First-principles data

At the transition-state theory on ωB97M-V//PBE0-D3(BJ) level, the gas-phase reaction B(OMe)3 + H2O → B(OH)(OMe)2 + MeOH (remark: not checked against measurements; the barrier from the reactants' complex may be much higher) shows a log10 k_eff (s⁻¹) per molecule at 100 Pa co-reactant pressure and 200 °C of -7.7, a log10 k_eff (s⁻¹) per molecule at 100 Pa co-reactant pressure and 300 °C of -5.9 and a log10 k_eff (s⁻¹) per molecule at 100 Pa co-reactant pressure and 400 °C of -4.6. According to PBE0-D3(BJ) on r²SCAN+rVV10 geometries, the reaction Si-N + H2S → Si-SH + H-N of one molecule with one Si-N bond in amorphous Si36N22C28H54 (SiCN:H, [H] = 39 at.%) (at one 1.79 Å bond selected for low product energy, attacked Si coordinated by 4 N, leaving N by 3 Si, Si–N–Si angles of 112° and 127° to the breaking bond) (remark: barely checked against measurements; the glass is a bond-switching model; probably about 0.2 eV too low, to judge by coupled cluster on molecules) has an ETS (vs. free gas + empty glass) of 3.83 eV and an activation energy Ea from the lowest-energy pre-reaction state at the bond of 4.28 eV. According to rev-vdW-DF2, CH3CHOH adsorbed on the Ru(0001) surface with 1.9 preadsorbed EtCp ligands per nm² (supercell area of 1.59 nm²) (remark: this method missed its lab check on clean surfaces; the clean surface's cell may differ in width) has an adsorption energy difference from the bare surface (positive if weaker) of 0.18 eV. At the r²SCAN+rVV10 level, Ti-doped polar orthorhombic HfO2 (Pca2₁) with Ti on 6.25% of cation sites ((001) layer biaxially strained by -3%, one Hf30Ti2O64 quasirandom cell, no configurational averaging) shows a mean qB(Ti) of 2.36 e, a mean qB(Hf) of 2.72 e and a mean qB(O) of -1.35 e.